[revPBE] HfTiSi8C10 (Cm) (remark: doubtful: it includes the strain energy of another functional's geometry): E_mix (ref. TiSi4C5 and HfSi4C5, both Imm2) = 0.202 meV per atom